Computed values

r²SCAN+rVV10 run on OH-terminated α-cristobalite SiO₂(101) bearing 4.9 single Si–OH groups per square nanometer, O atom (in C5CrO5; bonded to C) of the adsorbed product of the step Cr(CO)6 → Cr(CO)5* + CO, coverage = 0.61/nm2 (remark: the product may have lower forms) finished: length of the O–C bond = 1.15 Å, height z (z = 0 at the top heavy atom of the adsorbate-free surface) = 4.4 Å
r²SCAN+rVV10 run on HfO₂(001) (monoclinic, aminated, 3.8 bridging NH₂ + 3.8 bridging OH per nm²), O atom (bonded to C) of intact adsorbed CO2, coverage = 0.95/nm2 (remark: the surface is metastable, as it has a lower form; at best metastable, as a reacted form is lower) finished: length of the O–C bond = 1.20 Å, height z (z = 0 at the top heavy atom of the adsorbate-free surface) = 2.0 Å